First-principles data

Q: What does DFT (r2SCAN) give for RbIr2F11 (Ibam, No. 72)?
A: The mean Bader basin volume (Rb) is 26.6 Å³, the mean Bader basin volume (Ir) is 11.0 Å³ and the mean Bader basin volume (F) is 15.6 Å³.

Task: estimate the DFT (r2SCAN) result for Zn5Al (P4/mmm, No. 123).
Answer: mean Bader basin volume (Zn) 14.8 Å³ and mean Bader basin volume (Al) 14.0 Å³

Q: What does DFT (r2SCAN) give for CaSiN2 (Pbca)?
A: The mean Bader basin volume (Ca) is 12.2 Å³, the mean Bader basin volume (Si) is 3.3 Å³ and the mean Bader basin volume (N) is 16.4 Å³.

Task: estimate the DFT (r2SCAN) result for ZnBeSe2 (I-42d, No. 122).
Answer: mean Bader basin volume (Zn) 14.2 Å³, mean Bader basin volume (Be) 2.4 Å³ and mean Bader basin volume (Se) 31.2 Å³

Task: estimate the DFT (r2SCAN) result for KCuHgF6 (P312).
Answer: mean Bader basin volume (K) 20.7 Å³, mean Bader basin volume (Cu) 7.0 Å³, mean Bader basin volume (Hg) 19.5 Å³ and mean Bader basin volume (F) 16.1 Å³

Q: What does DFT (r2SCAN) give for Zr3PtAl3 (Cmcm, No. 63)?
A: The mean Bader basin volume (Zr) is 17.0 Å³, the mean Bader basin volume (Pt) is 30.2 Å³ and the mean Bader basin volume (Al) is 16.4 Å³.

Task: estimate the r2SCAN+rVV10 result for LaInPo2 (Amm2, No. 38).
Answer: mean Bader basin volume (La) 24.0 Å³, mean Bader basin volume (In) 25.5 Å³ and mean Bader basin volume (Po) 41.4 Å³

Task: estimate the DFT (r2SCAN) result for Ba6IrAg2Au (P21/c, No. 14).
Answer: mean Bader basin volume (Ba) 36.6 Å³, mean Bader basin volume (Ir) 42.6 Å³, mean Bader basin volume (Ag) 52.3 Å³ and mean Bader basin volume (Au) 45.8 Å³

Q: What does DFT (r2SCAN) give for SrMn7N10 (Pc, No. 7)?
A: The mean Bader basin volume (Sr) is 21.3 Å³, the mean Bader basin volume (Mn) is 9.2 Å³ and the mean Bader basin volume (N) is 15.6 Å³.

Task: estimate the r2SCAN+U result for BiCoIrO6 (P42nm, No. 102).
Answer: mean Bader basin volume (Bi) 13.6 Å³, mean Bader basin volume (Co) 8.8 Å³, mean Bader basin volume (Ir) 11.2 Å³ and mean Bader basin volume (O) 12.0 Å³

Q: What does DFT (r2SCAN) give for V2Zn (P21/m, No. 11)?
A: The mean Bader basin volume (V) is 13.1 Å³ and the mean Bader basin volume (Zn) is 15.4 Å³.

Q: What does DFT (r2SCAN) give for AgPdS4 (P2/c, No. 13)?
A: The mean Bader basin volume (Ag) is 18.6 Å³, the mean Bader basin volume (Pd) is 18.0 Å³ and the mean Bader basin volume (S) is 20.8 Å³.

Task: estimate the DFT (r2SCAN) result for V2Cr4Ge3C3 (C2/c, No. 15).
Answer: mean Bader basin volume (V) 8.9 Å³, mean Bader basin volume (Cr) 9.2 Å³, mean Bader basin volume (Ge) 17.5 Å³ and mean Bader basin volume (C) 10.3 Å³

Task: estimate the DFT (r2SCAN) result for HfZr2Cu3Al3 (Amm2, No. 38).
Answer: mean Bader basin volume (Hf) 15.3 Å³, mean Bader basin volume (Zr) 15.0 Å³, mean Bader basin volume (Cu) 22.2 Å³ and mean Bader basin volume (Al) 11.7 Å³

Task: estimate the DFT (r2SCAN) result for Li4PdP2S8 (P-1, No. 2).
Answer: mean Bader basin volume (Li) 4.0 Å³, mean Bader basin volume (Pd) 18.2 Å³, mean Bader basin volume (P) 10.5 Å³ and mean Bader basin volume (S) 31.6 Å³

Q: What does r2SCAN+U give for CoMnFeO4 (P4122, No. 91)?
A: The mean Bader basin volume (Co) is 11.2 Å³, the mean Bader basin volume (Mn) is 7.8 Å³, the mean Bader basin volume (Fe) is 7.5 Å³ and the mean Bader basin volume (O) is 12.3 Å³.

Q: What does DFT (r2SCAN) give for La2Rh4InSn3 (P-4m2)?
A: The mean Bader basin volume (La) is 22.6 Å³, the mean Bader basin volume (Rh) is 22.6 Å³, the mean Bader basin volume (In) is 19.6 Å³ and the mean Bader basin volume (Sn) is 21.1 Å³.

Q: What does DFT (r2SCAN) give for U2Co3Si5 (Ibam, No. 72)?
A: The mean Bader basin volume (U) is 19.0 Å³, the mean Bader basin volume (Co) is 13.4 Å³ and the mean Bader basin volume (Si) is 13.9 Å³.

Task: estimate the DFT (r2SCAN) result for PdAlIrO6 (P-31c, No. 163).
Answer: mean Bader basin volume (Pd) 11.5 Å³, mean Bader basin volume (Al) 3.1 Å³, mean Bader basin volume (Ir) 10.8 Å³ and mean Bader basin volume (O) 10.7 Å³

Q: What does DFT (r2SCAN) give for Sc6IrGa5 (Cmmm, No. 65)?
A: The mean Bader basin volume (Sc) is 11.6 Å³, the mean Bader basin volume (Ir) is 29.5 Å³ and the mean Bader basin volume (Ga) is 24.0 Å³.

Task: estimate the DFT (r2SCAN) result for LaPt3Ga6 (P21/m, No. 11).
Answer: mean Bader basin volume (La) 22.1 Å³, mean Bader basin volume (Pt) 23.5 Å³ and mean Bader basin volume (Ga) 14.9 Å³

Task: estimate the r2SCAN+U result for Sr4TiMo3O12 (P2/m).
Answer: mean Bader basin volume (Sr) 15.9 Å³, mean Bader basin volume (Ti) 6.7 Å³, mean Bader basin volume (Mo) 10.1 Å³ and mean Bader basin volume (O) 12.6 Å³

Q: What does DFT (r2SCAN) give for ScNi4Ga2Al (R-3m, No. 166)?
A: The mean Bader basin volume (Sc) is 9.6 Å³, the mean Bader basin volume (Ni) is 14.6 Å³, the mean Bader basin volume (Ga) is 13.5 Å³ and the mean Bader basin volume (Al) is 6.2 Å³.

Task: estimate the r2SCAN+U result for FeV(P2O7)2 (P1, No. 1).
Answer: mean Bader basin volume (Fe) 7.4 Å³, mean Bader basin volume (V) 6.1 Å³, mean Bader basin volume (P) 2.8 Å³ and mean Bader basin volume (O) 15.7 Å³

Task: estimate the r2SCAN+rVV10 result for Na3TaSeS3 (R3m, No. 160).
Answer: mean Bader basin volume (Na) 11.0 Å³, mean Bader basin volume (Ta) 15.2 Å³, mean Bader basin volume (Se) 48.3 Å³ and mean Bader basin volume (S) 41.7 Å³

Q: What does DFT (r2SCAN) give for ZrVGa (Pnma, No. 62)?
A: The mean Bader basin volume (Zr) is 15.9 Å³, the mean Bader basin volume (V) is 14.8 Å³ and the mean Bader basin volume (Ga) is 22.1 Å³.

Task: estimate the DFT (r2SCAN) result for Ca2IrPd3Sb4 (P-4m2, No. 115).
Answer: mean Bader basin volume (Ca) 15.0 Å³, mean Bader basin volume (Ir) 25.3 Å³, mean Bader basin volume (Pd) 22.6 Å³ and mean Bader basin volume (Sb) 25.1 Å³

Task: estimate the DFT (r2SCAN) result for Nb4SnC2S (P-6m2, No. 187).
Answer: mean Bader basin volume (Nb) 13.0 Å³, mean Bader basin volume (Sn) 24.9 Å³, mean Bader basin volume (C) 11.6 Å³ and mean Bader basin volume (S) 18.7 Å³

Q: What does DFT (r2SCAN) give for Y3PtAl3 (C2/m, No. 12)?
A: The mean Bader basin volume (Y) is 17.7 Å³, the mean Bader basin volume (Pt) is 36.0 Å³ and the mean Bader basin volume (Al) is 24.3 Å³.

Task: estimate the DFT (r2SCAN) result for Sr3Mg6Zn5 (Pmmn, No. 59).
Answer: mean Bader basin volume (Sr) 21.5 Å³, mean Bader basin volume (Mg) 11.4 Å³ and mean Bader basin volume (Zn) 40.8 Å³

Q: What does r2SCAN+rVV10 give for Ca3Pa2MgAs6 (C2/m)?
A: The mean Bader basin volume (Ca) is 14.1 Å³, the mean Bader basin volume (Pa) is 20.9 Å³, the mean Bader basin volume (Mg) is 6.9 Å³ and the mean Bader basin volume (As) is 34.9 Å³.

Task: estimate the DFT (r2SCAN) result for Sr3CaMg3 (Cmmm, No. 65).
Answer: mean Bader basin volume (Sr) 29.9 Å³, mean Bader basin volume (Ca) 23.5 Å³ and mean Bader basin volume (Mg) 54.5 Å³